DFT results

Au interstitial in a-InGaZnO4, Fermi level at mid-gap
functional: r2SCAN+rVV10 on r2SCAN geometries
remark: not checked against measurements; a learned potential made the glass
most stable charge state: 1 e

an extra Sn atom in amorphous Ta3N5, Fermi level at mid-gap
functional: r2SCAN
remark: not checked against measurements; a learned potential made the glass
most stable charge state: 4 e

an extra Ta atom in amorphous In2O3, Fermi level at mid-gap
functional: PBEsol on r2SCAN geometries
remark: not checked against measurements; a learned potential made the glass; the cell was lower at charge +3 and +4, which isn't counted
most stable charge state: 5 e

GaP (space group F-43m), Zn on Ga's site at the Ga core of the 30° Shockley partial, Burgers vector 1/6⟨112⟩, line along ⟨110⟩, glide plane (111), core structure: glide set, with its core atoms paired along the line, one defect per 15.4 Å of line
functional: HSE06 on r2SCAN geometries
remark: not checked against measurements
most stable charge state (at the core, Fermi level at mid-gap): 1 e
most stable charge state (in the bulk, Fermi level at mid-gap): -1 e

Mo interstitial in a-Y2O3, Fermi level at mid-gap
functional: DD-PBE0 on r2SCAN geometries
remark: not checked against measurements; a learned potential made the glass
most stable charge state: 4 e

titanium interstitial in methylated silica glass (SiCOH) with two methyls per three silicon atoms, Fermi level at mid-gap
functional: DD-PBE0 on r2SCAN geometries
remark: not checked against measurements; the glass is a bond-switching model; a higher charge may be more stable
most stable charge state: 2 e

Hf interstitial in a-InGaZnO4, Fermi level at mid-gap
functional: HSE06 on r2SCAN geometries
remark: not checked against measurements; a learned potential made the glass; the cell was lower at charge +3, which isn't counted
most stable charge state: 4 e

one Ni atom dissolved in the fluorosilicate dielectric (SiOF) with 7% F, Fermi level at mid-gap
functional: HSE06 on r2SCAN geometries
remark: not checked against measurements; the glass is a bond-switching model
most stable charge state: 1 e

an extra Co atom in organosilicate glass (SiCOH) with one methyl group to three Si, Fermi level at mid-gap
functional: PBEsol on r2SCAN geometries
remark: not checked against measurements; the glass is a bond-switching model; a higher charge may be more stable
most stable charge state: 1 e

silver interstitial in methylated silica glass (SiCOH) with two methyls per three silicon atoms, Fermi level at mid-gap
functional: r2SCAN
remark: not checked against measurements; the glass is a bond-switching model
most stable charge state: 1 e

an extra K atom in amorphous TeO2, Fermi level at mid-gap
functional: r2SCAN
remark: not checked against measurements; a learned potential made the glass
most stable charge state: 1 e

cubic GaAs (space group F-43m, cubic), Ga-site Zn impurity at the Lomer edge dislocation with As core, Burgers vector 1/2⟨110⟩, line along ⟨110⟩, glide plane (001), core structure: 5/7 ring, one defect per 16.0 Å of line
functional: HSE06 on r2SCAN geometries
remark: not checked against measurements; the crystal between the cell's cores is strongly sheared
most stable charge state (at the core, Fermi level 47% of the way up the gap): -1 e
most stable charge state (in the bulk, Fermi level 47% of the way up the gap): -1 e

Ag interstitial in a-Ga2O3, Fermi level at mid-gap
functional: PBEsol on r2SCAN geometries
remark: not checked against measurements; a learned potential made the glass
most stable charge state: 1 e

cubic Si (space group Fd-3m, cubic), 90° Shockley partial dislocation with an Mn interstitial, Burgers vector 1/6⟨112⟩, line along ⟨110⟩, glide plane (111), core structure: glide set, with the single-period reconstruction, one defect per 15.4 Å of line
functional: HSE06 on r2SCAN geometries
remark: not checked against measurements
most stable charge state (at the core, Fermi level at mid-gap): 1 e
most stable charge state (in the bulk, Fermi level at mid-gap): 1 e
transition level above the bulk valence band (+1/-1, at the core): 0.87 eV
transition level above the bulk valence band (+2/+1, in the bulk): 0.40 eV
transition level above the bulk valence band (+1/0, in the bulk): 0.99 eV

In interstitial in a-Y2O3, Fermi level at mid-gap
functional: r2SCAN
remark: not checked against measurements; a learned potential made the glass
most stable charge state: 1 e